{"compound": "BaSr₂MnSe₄", "space_group": "#63", "method": "r²SCAN+rVV10", "elastic stiffness C11 [GPa]": 83.9, "elastic stiffness C12 [GPa]": 33.0, "elastic stiffness C13 [GPa]": 22.3, "elastic stiffness C22 [GPa]": 67.4, "elastic stiffness C23 [GPa]": 28.3, "elastic stiffness C33 [GPa]": 70.2}
{"compound": "KBa₂V₂F₁₁", "space_group": "#12", "method": "r²SCAN+U", "occupation n_3p per K atom": 6.0, "occupied K 3p band centre relative to the VBM [eV]": -12.93, "occupation n_5p per Ba atom": 5.9, "occupied Ba 5p band centre relative to the VBM [eV]": -11.88, "occupation n_3d per V atom": 3.0, "occupied V 3d band centre relative to the VBM [eV]": -2.38}
{"compound": "PuSbTe", "space_group": "#129", "method": "r²SCAN+rVV10", "centroid of the occupied Sb 5p PDOS (E_F = 0) [eV]": -2.76, "occupation n_5s per Te atom": 1.5, "centroid of the occupied Te 5s PDOS (E_F = 0) [eV]": -11.05, "occupation n_5p per Te atom": 4.2, "centroid of the occupied Te 5p PDOS (E_F = 0) [eV]": -2.69}
{"compound": "RbBiAuCl₆", "space_group": "#5", "method": "r²SCAN+rVV10", "electron effective mass m* [m_0]": 12.00}
{"compound": "CaAgIn", "space_group": "#189", "method": "r2SCAN meta-GGA", "interband contribution to ε_2 at 0.5 eV": 51, "interband contribution to ε_2 at 0.75 eV": 57, "interband contribution to ε_2 at 1 eV": 30, "interband contribution to ε_2 at 1.25 eV": 24, "interband contribution to ε_2 at 1.5 eV": 20, "interband contribution to ε_2 at 2 eV": 13}
{"compound": "FeSeCl₇", "space_group": "#1", "method": "r²SCAN+U+rVV10", "bulk-to-shear modulus ratio": 1.69, "longitudinal wave velocity [km/s]": 2.92, "transverse speed of sound [km/s]": 1.68, "v_m [km/s]": 1.87, "Debye temperature [K]": 186, "lower limit of lattice thermal conductivity [W m⁻¹ K⁻¹]": 0.39}
{"compound": "MgHfMoO₆", "space_group": "#102", "method": "r2SCAN meta-GGA", "electron effective mass m* [m_0]": 2.70}
{"compound": "Sr₂Ir₂InSi", "space_group": "#99", "method": "r2SCAN meta-GGA", "unscreened Drude plasma frequency ħω_p [eV]": 3.01, "lowest plasmon excitation energy [eV]": 0.65, "transparency bandwidth above the plasmon resonance [eV]": 0.00, "opaque-surface solar absorptance α_sol [%]": 52, "luminous transmittance T_lum for a 10 nm thin film [%]": 32, "spectral width of the hyperbolic regime [eV]": 0.03}
{"compound": "CsCdCmSe₃", "space_group": "#63", "method": "HSE06 hybrid DFT", "calculated smallest valence-to-conduction band separation at the same k-point [eV]": 3.01, "calculated E_gap with SO coupling [eV]": 2.81}
{"compound": "Pt₆Ga₈Al", "space_group": "#148", "method": "r2SCAN meta-GGA", "E_form [eV/atom]": -0.69}
{"compound": "NbNiCuZn", "space_group": "#99", "method": "r2SCAN meta-GGA", "interband contribution to ε_2 at 0.5 eV": 71, "interband contribution to ε_2 at 0.75 eV": 60, "interband contribution to ε_2 at 1 eV": 36, "interband contribution to ε_2 at 1.25 eV": 26, "interband contribution to ε_2 at 1.5 eV": 20, "interband contribution to ε_2 at 2 eV": 13}
{"compound": "Ag₅ZnGa₈", "space_group": "#82", "method": "r2SCAN meta-GGA", "electronic density of states at the Fermi level N(E_F) [per eV per atom]": 0.35}
{"compound": "Ca2AlNbO6", "space_group": "I4/m", "method": "r2SCAN meta-GGA", "mean Bader charge on calcium atoms [e]": 1.62, "mean Bader charge on aluminum atoms [e]": 2.60, "mean Bader charge on niobium atoms [e]": 2.85, "mean Bader charge on oxygen atoms [e]": -1.45}
{"compound": "Sc5As2P2", "space_group": "Cmce", "method": "r2SCAN meta-GGA", "cell volume per atom [Å³ per atom]": 18.9}
{"compound": "TaNb₅Pt₂", "space_group": "#115", "method": "r2SCAN meta-GGA", "average Bader volume per Ta atom [Å³]": 15.8, "average Bader volume per Nb atom [Å³]": 15.2, "average Bader volume per Pt atom [Å³]": 23.2}
{"compound": "Mg₃Pd₅", "space_group": "#65", "method": "r2SCAN meta-GGA", "remark": "metallic, and in good metals electrons carry most of the heat", "bulk-to-shear modulus ratio": 2.82, "longitudinal wave velocity [km/s]": 4.71, "transverse speed of sound [km/s]": 2.31, "v_m [km/s]": 2.60, "Debye temperature [K]": 311, "lower limit of lattice thermal conductivity [W m⁻¹ K⁻¹]": 0.84}
{"compound": "DyYO₂(CN₂)", "space_group": "#156", "method": "HSE06 hybrid DFT", "remark": "4f levels left out", "calculated smallest valence-to-conduction band separation at the same k-point [eV]": 5.19}
{"compound": "Sr₂P₂S₆", "space_group": "#14", "method": "r²SCAN shifted to the HSE06 gap", "refractive index n_b at 589 nm": 2.24, "n (λ = 589 nm, E at 46° to a)": 2.27, "refractive index at 12° from [001] at a wavelength of 589 nm": 2.31}
{"compound": "Ta₄Nb₅", "space_group": "#139", "method": "r2SCAN meta-GGA", "elastic stiffness C11 [GPa]": 269, "elastic stiffness C12 [GPa]": 149, "elastic stiffness C13 [GPa]": 147, "elastic stiffness C33 [GPa]": 270, "elastic stiffness C44 [GPa]": 38.8, "elastic stiffness C66 [GPa]": 39.2}
{"compound": "HgBeS₂", "space_group": "#115", "method": "r²SCAN shifted to the HSE06 gap", "n_∞": 2.54, "high-frequency dielectric constant": 6.45, "optical constant n at 589 nm": 2.82, "static electronic birefringence": 0.157, "optical birefringence at 589 nm": 0.021, "photon energy at which the direct absorption coefficient reaches 1 μm⁻¹ [eV]": 2.12}
{"compound": "WCo₂Ni₆", "space_group": "#12", "method": "r2SCAN meta-GGA", "mean Bader charge on tungsten atoms [e]": 0.80, "mean Bader charge on cobalt atoms [e]": 0.01, "mean Bader charge on nickel atoms [e]": -0.14}
{"compound": "Cs₃Ag₂MnBr₉", "space_group": "#164", "method": "r²SCAN+U+rVV10", "occupation n_4p per Br atom": 5.6, "centroid of the occupied Br 4p PDOS (E_F = 0) [eV]": -1.98}
{"compound": "NaPbAs", "space_group": "#186", "method": "r²SCAN+rVV10", "effective hole mass parallel to the ab plane [m_0]": 0.47, "hole eff. mass (c direction) [m_0]": 0.23}
{"compound": "Lu₃GaSe₂", "space_group": "#71", "method": "r2SCAN meta-GGA", "E_form [eV/atom]": -1.49}